formula; case; theory; remark; nuclear quadrupole coupling constant C_Q of ⁷¹Ga [MHz]
a-InGaZnO4 cooled at a rate of 270 × 10¹² K/s; "Ga atom (bonded to 4 O; 3.18 Å from the defect) at interstitial H (charge -1; as a hydroxyl; nearest metals Zn at 2.1 Å, Ga at 2.3 Å, Ga at 2.5 Å, In at 2.9 Å and In at 3.2 Å)"; LAK on r2SCAN geometries; "such values missed their lab check; a learned potential made the glass; metals trap two of the electrons, and in HSE06 such forms are almost never as stable as charge +1; includes a lasting rearrangement of the glass"; 20.5